First-principles data

RPBE gives a single Si adatom on Co(0001) a shortest distance to an Co atom at the most stable adsorption site of 2.27 Å, an adsorption height at the most stable site, measured from the clean surface's topmost atom of 1.71 Å, a Bader charge at the lowest-energy site of 0.26 e, a magnitude of the adatom's Hirshfeld magnetic moment (spin only) at the lowest-energy site of 0.16 μB and an energy in the hcp hollow less that in the fcc hollow of -0.043 eV.